Simulation summary

When F on O's site in amorphous In-Ga-Zn oxide (In:Ga:Zn = 2:3:1) (at an O site originally bonded to Ga at 1.87 Å, Ga at 1.93 Å, In at 2.18 Å, Fermi level at the conduction band minimum, against ½F2 and ½O2) is calculated with r²SCAN (remark: a learned potential made the glass; not checked against measurements; one site in one model), the E_form, charge state +1 is -1.12 eV. We ran r²SCAN on an In atom (bonded to 5 O at 2.04 to 2.38 Å) in amorphous InGaZnO4 with a low mass density of 4.75 g cm⁻³ (defect-free, quenched sample 2) (remark: such values missed their lab check, which had only other elements; a learned potential made the glass) and found that its QCC C_Q for In-115 is -188 MHz and its quadrupolar asymmetry parameter η_Q is 0.53. We ran rev-vdW-DF2 on Si substituting for one Mo atom at a depth of 0.7 Å in Mo(111) and found that its Si height above the topmost atoms of the clean surface is -0.74 Å, its off-center displacement of Si is 0.01 Å, its d_min(Si–Mo) is 2.67 Å, its Bader charge on Si is -0.52 e and its maximal displacement magnitude among host atoms is 0.06 Å. We ran ωB97M-V//r2SCAN+rVV10 with a CCSD(T) cluster correction on the reaction O-H* + GeCl4 → O-GeCl3* + HCl on SiO2 (amorphous, dried, strained exposed Si, 1.4 free OH/nm²) (1.45 nm² cell) (remark: r2SCAN+rVV10 missed its lab check on barriers; one patch of a glass that a learned potential made; the slab has a lower form) and found that its transition-state energy relative to the separated reactants is 0.71 eV. When hexafluoroacetylacetone (enol) adsorbed on hydroxylated α-Al2O3(0001), with 15.3 bridging OH per nm² (coverage 0.73 per nm², reacted: split into C5HO2F6 (unbound) and H (on O), 1 O-H bond opened) is calculated with ωB97M-V//r2SCAN+rVV10 (remark: not checked against measurements; other products may be lower), the reactive adsorption energy relative to the gas-phase molecule (negative = exothermic) is -1.19 eV. When the reaction Ru(tmm)(CO)3 → Ru(tmm)(CO)2* + CO (Ru(tmm)(CO)3 = tricarbonyl(trimethylenemethane)ruthenium) on dimerized Si(100)-(2×1) surface saturated with one H atom per dimer atom (1.18 nm² cell) is calculated with ωB97M-V//r2SCAN+rVV10 (remark: r2SCAN+rVV10 missed its lab check on barriers), the reaction barrier from the adsorbed state is 1.62 eV and the transition-state energy relative to the separated reactants is 1.13 eV. When COH* → OH* + C* on Rh(211) is calculated with r2SCAN+rVV10//rev-vdW-DF2 (remark: the same calculation in rev-vdW-DF2 missed its lab check; the slab's lower magnetic state isn't used), the barrier height from the adsorbed reactant to the transition state is 0.90 eV. We ran r²SCAN on Cl substituting for Ti at the (113) twin boundary in C54 TiSi2 (substituting for Ti on the boundary plane, one solute atom per 0.72 nm², with a the shortest axis and c the longest) (remark: not checked against measurements; the solute relaxes over 1 Å off that site) and found that its energy change on moving the solute from a substitutional site in bulk TiSi2 to the segregation site is -3.09 eV. When the dissociation of CuCl(CO) into Cu(CO) and Cl in the gas phase is calculated with r2SCAN-D4//ωB97X-D3(BJ) (remark: not checked against measurements), the bond cleavage energy at 0 K is 5.08 eV. We ran RPBE//r2SCAN+rVV10 on the etch step *Hf + *OH + HF(g) → *Hf-F + H2O(g) (HF turning OH into H2O) on hydroxylated monoclinic HfO2 (-111) surface with 2.3 terminal OH/nm² and 2.3 bridging OH/nm² (1.31 nm² cell) (remark: not checked against measurements; a better way to the gas may need less) and found that its product desorption energy is 0.47 eV. When the reaction HC3N(g) + e⁻ → NCCC⁺(g) + H(g) + 2e⁻ (parent molecule: cyanoacetylene) is calculated with r2SCAN-D4//ωB97X-D3(BJ), the reaction threshold energy from thermochemistry at 0 K is 16.98 eV. When C2H4 on the (0001) surface of ruthenium precovered with 9.8 CH species per nm² (1.02 nm² cell) is calculated with r2SCAN+rVV10//rev-vdW-DF2 (remark: the same calculation in rev-vdW-DF2 missed its lab check on clean surfaces), the adsorption energy E_ads (negative = bound) is -1.32 eV and the shift in adsorption energy vs. the clean surface (positive if weaker) is 0.40 eV.